First-principles data

Task: estimate the LAK on r2SCAN geometries result for an O atom (bonded to 1 Ga and 3 Zn; 3.14 Å from the defect) at interstitial H (charge +1; as a hydroxyl; nearest metals Ga at 2.5 Å, Ga at 2.6 Å, In at 2.6 Å, Ga at 2.9 Å and Zn at 3.1 Å) in glassy InGaZnO4 (remark: such values missed their lab check; a learned potential made the glass).
Answer: nuclear quadrupole coupling constant C_Q of ¹⁷O 3.25 MHz